Computed values

At the r2SCAN level, Sr₂GeO₄ in P2₁/c, No. 14 shows a d_min(Sr–any atom) of 2.378 Å.